[SevenNet-l3i5 (machine-learned potential)] Bi₂MnTe₄, V_Mn (q = 0) in a sheet, +0.8% equibiaxial in-plane strain on a 28-atom cell, with the pure elements as reservoirs: E_form = 0.11 eV
[DFT-PBE] Co₄NiSi₁₀ (P1̄, #2), Siᵢ (q = 0), vs. pure elements, 30 atoms/cell: E_form = 2.52 eV